Computed values

crystal & space group & method & result \\
\hline
LiGd(CO$_3$)$_2$ & #15 & DFT-r2SCAN & magnetic moment 0.70 μB/atom \\
Ag8Zn & I4/mmm & DFT-r2SCAN & L* value 98; CIELAB a* 0.00; CIELAB yellow-blue coordinate b* 2; CIELAB chroma 2 \\